DFT results

| formula | space group | case | functional | result |
|---|---|---|---|---|
| IrBr3 | - | sheet | GGA-PBEsol | wavenumber of the lowest-lying optical phonon at the Brillouin zone centre (negative if imaginary) 76.76 cm-1 |
| YSc2AlN4 | I4/mmm | - | PET-MAD-S 1.6 (machine-learned potential) | wavenumber of the lowest-lying optical phonon at the Brillouin zone centre (negative if imaginary) -245.8 cm-1 |
| Li3AgCl3Br | No. 107 | +2% axial strain in the [110] direction | GGA-PBE | wavenumber of the lowest-lying optical phonon at the Brillouin zone centre (negative if imaginary) 43.77 cm-1; one-third of the trace of the high-frequency dielectric tensor 3.381 |
| wurtzite GaAs | - | +1.2% axial strain in the [0001] direction | MS2 | wavenumber of the lowest-lying optical phonon at the Brillouin zone centre (negative if imaginary) 56.76 cm-1 |
| CSi3 | No. 156 | - | GGA-PBEsol | wavenumber of the lowest-lying optical phonon at the Brillouin zone centre (negative if imaginary) 131.0 cm-1 |
| GeSn7 | No. 215 | - | GGA-PBE | wavenumber of the lowest-lying optical phonon at the Brillouin zone centre (negative if imaginary) 39.39 cm-1 |
| MgPbSn2O6 | No. 123 | - | MACE-MPA-0 (machine-learned potential) | wavenumber of the lowest-lying optical phonon at the Brillouin zone centre (negative if imaginary) -212.1 cm-1 |
| LiAg2Al | No. 123 | - | BLYP | wavenumber of the lowest-lying optical phonon at the Brillouin zone centre (negative if imaginary) 73.97 cm-1 |